Simulation summary

Task: estimate the rev-vdW-DF2 result for trigonal ordered TaTeSe0.5S0.5 [P3m1, #156].
Answer: volume 24.1 Å^3/atom

Task: estimate the PET-OMat-S (machine-learned potential) result for monoclinic MnNa3CAsO7 [P2_1/m, #11].
Answer: volume 13.2 Å^3/atom